Calculated properties

Q: What does r²SCAN give for an O atom (bonded to 1 In and 2 Ga; 3.38 Å from the defect) at an O vacancy holding two H (charge +2; as one H on metal and a hydroxyl; the missing O was bonded to 2 In and 2 Ga; nearest metals Ga at 1.9 Å, Ga at 2.4 Å, In at 2.5 Å, In at 3.0 Å and In at 3.4 Å) in amorphous In-Ga-Zn-O (In:Ga:Zn = 2:3:1) (remark: such values missed their lab check; a learned potential made the glass)?
A: The ¹⁷O quadrupole coupling C_Q (eQV_zz/h) is 5.07 MHz and the EFG tensor asymmetry is 0.13.

Task: estimate the HSE06 on r2SCAN geometries result for an O atom (bonded to 3 Ga and 1 Zn; 3.43 Å from the defect) at an O vacancy holding two H (charge +2; as one H on metal and a hydroxyl; the missing O was bonded to 2 Ga and 1 Zn; nearest metals Ga at 1.8 Å, Ga at 1.9 Å, Zn at 3.2 Å, Ga at 3.4 Å and Ga at 3.5 Å) in amorphous Ga-Zn oxide (Ga:Zn = 2:1) (remark: such values missed their lab check; a learned potential made the glass).
Answer: ¹⁷O quadrupole coupling C_Q (eQV_zz/h) 2.98 MHz